First-principles data

According to HSE06 on r2SCAN geometries, an O atom (bonded to 2 Ga and 1 Zn; 2.88 Å from the defect) at an O vacancy (charge 0; the missing O was bonded to 3 In and 1 Ga; nearest metals In at 2.2 Å, Ga at 2.2 Å, In at 2.4 Å, In at 2.8 Å and In at 3.0 Å) in low-density a-InGaZnO4 (ρ = 5.53 g/cm³) (remark: such values missed their lab check; a learned potential made the glass) has a C_Q (e²qQ/h) of ¹⁷O of 4.94 MHz.